{"formula": "rock-salt Al0.75Sc0.25N co-doped with 2.08 at.% Ca and 2.08 at.% Hf (cation basis)", "case": "fully relaxed, single Al34Sc12HfCaN48 SQS", "xc": "HSE06 on r2SCAN+rVV10 geometries", "remark": "this method missed its lab check", "calculated VBM–CBM gap (counting any defect levels) [eV]": 2.62}
{"formula": "O-deficient, Mg-doped monoclinic HfO2 (P21/c), 3.12% of cation sites holding Mg and 1.56% of O sites empty for charge neutrality", "case": "ε_xx = ε_yy = -2% referred to the polar phase's (001) plane, this phase's own lowest-energy orientation, one SQS realization, Hf31MgO63", "xc": "DFT-LDA", "remark": "not checked against measurements", "calculated VBM–CBM gap (counting any defect levels) [eV]": 3.92}
{"formula": "wurtzite ZnO containing 16.7 at.% cadmium relative to total cations", "case": "fully relaxed, single Zn40Cd8O48 SQS", "xc": "DFT (PBEsol)", "remark": "the same calculation in HSE06 missed its lab check", "calculated VBM–CBM gap (counting any defect levels) [eV]": 0.43}
{"formula": "aluminum and tantalum co-doped ZrO2, monoclinic P21/c polymorph, 6.25% and 6.25% of cation sites respectively", "case": "ε_xx = ε_yy = -2% referred to the polar phase's (001) plane, this phase's own lowest-energy orientation, one SQS realization, Zr28Al2Ta2O64", "xc": "HSE06 on r2SCAN+rVV10 geometries", "remark": "not checked against measurements", "calculated VBM–CBM gap (counting any defect levels) [eV]": 5.07}
{"formula": "coherent rutile TiO2/GeO2 multilayer with periodic (001) stacking", "case": "periodic 7/1 stack of cation planes, vanishing stress tensor, sp. gr. C2/m", "xc": "DFT-LDA", "remark": "not checked against measurements", "calculated VBM–CBM gap [eV]": 1.74}
{"formula": "3-layer stack of BN in Ab Bc Ab stacking", "case": "stacking order: bottom → top, anions: uppercase", "xc": "rev-vdW-DF2", "remark": "not checked against measurements", "calculated VBM–CBM gap [eV]": 4.34}
{"formula": "Sc-doped polar orthorhombic ZrO2 (Pca2₁) with Sc on 6.25% of cation sites and charge-compensating vacancies on 1.56% of O sites", "case": "biaxially strained (0%) (111) film, single Zr30Sc2O63 SQS, coherent polarization reversal by exchange of the polar and nonpolar spacer layers", "xc": "HSE06 on r2SCAN+rVV10 geometries", "calculated VBM–CBM gap (at the transition state) [eV]": 5.33}
{"formula": "V,N-codoped t-HfO2 (P42/nmc) with 12.5% V on the cation sublattice and 6.25% N on the anion sublattice", "case": "fully relaxed, single Hf28V4O60N4 SQS", "xc": "HSE06 on r2SCAN+rVV10 geometries", "remark": "not checked against measurements; the tetragonal cell is distorted, and is tetragonal only on average", "calculated VBM–CBM gap (counting any defect levels) [eV]": 3.65}
{"formula": "O-deficient, Ba-doped monoclinic ZrO2 (P21/c), 6.25% of cation sites holding Ba and 3.12% of O sites empty for charge neutrality", "case": "ε_xx = ε_yy = +2% referred to the polar phase's (111) plane, this phase's own lowest-energy orientation, one SQS realization, Zr30Ba2O62", "xc": "r2SCAN+rVV10", "remark": "not checked against measurements", "calculated VBM–CBM gap (counting any defect levels) [eV]": 4.27}
{"formula": "polar orthorhombic (Pca21) Hf0.5Zr0.5O2", "case": "biaxially strained (-3%) (111) film, single Hf16Zr16O64 SQS, coherent polarization reversal by exchange of the polar and nonpolar spacer layers", "xc": "HSE06 on r2SCAN+rVV10 geometries", "calculated VBM–CBM gap (at the transition state) [eV]": 5.87}
{"formula": "non-polar Pbcn phase of HfO2 with 6.25% of the cations replaced by Si", "case": "ε_xx = ε_yy = -3% referred to the polar phase's (001) plane, this phase's own lowest-energy orientation, one SQS realization, Hf30Si2O64", "xc": "HSE06 on r2SCAN+rVV10 geometries", "remark": "not checked against measurements", "calculated VBM–CBM gap (counting any defect levels) [eV]": 6.29}
{"formula": "5-layer stack of MoS2 in AbA BcB CaC AbA BaB stacking", "case": "stacking order: bottom → top, anions: uppercase", "xc": "r2SCAN+rVV10", "remark": "not checked against measurements", "calculated VBM–CBM gap [eV]": 1.01}
{"formula": "indium-doped TiO2 anatase (2 In in place of titanium and 1 vacant oxygen site in 24 formula units)", "case": "most stable arrangement identified, unstressed, Pmm2 (No. 25)", "xc": "DD-PBE0 on r2SCAN+rVV10 geometries", "remark": "not checked against measurements", "calculated VBM–CBM gap [eV]": 3.61}
{"formula": "lanthanum and tantalum co-doped ZrO2, monoclinic P21/c polymorph, 6.25% and 6.25% of cation sites respectively", "case": "ε_xx = ε_yy = +2% referred to the polar phase's (001) plane, this phase's own lowest-energy orientation, one SQS realization, Zr28La2Ta2O64", "xc": "HSE06 on r2SCAN+rVV10 geometries", "remark": "not checked against measurements", "calculated VBM–CBM gap (counting any defect levels) [eV]": 5.15}
{"formula": "polar orthorhombic (Pca21) Hf0.5Zr0.5O2 with Gd on 6.25% of the cation sites and compensating vacancies on 1.56% of the O sites", "case": "(001) film at 0% biaxial strain, one quasi-random Hf15Zr15Gd2O63 cell, uniform polarization reversal through the tetragonal structure", "xc": "HSE06 on r2SCAN+rVV10 geometries", "remark": "4f levels left out", "calculated VBM–CBM gap (at the transition state) [eV]": 5.26}
{"formula": "perovskite-type SrTiO3 co-doped on the Ti sublattice with 1 Zn and 2 Nb per 8 formula units", "case": "most favorable arrangement found, P4 symmetry, no external stress", "xc": "DFT-LDA", "remark": "not checked against measurements; functionals give different space groups", "calculated VBM–CBM gap [eV]": 1.25}